Computed values

Calculations on monolayer PbI2 on NiAl(110) with r2SCAN+rVV10 yield a unrelaxed work of separation of 0.237 J/m², a spacing of 3.704 Å, a work function of the contact of 4.880 eV and a change of vacuum level on adding the sheet of -0.289 eV.
Calculations on the ML MoSe2/Zr0.2Sn0.8O2 interface with DFT-r2SCAN (remark: a learned potential made the glass; this method failed its lab check) yield an insulator density of 5.962 g/cm³ and an insulator's optical permittivity of 4.070.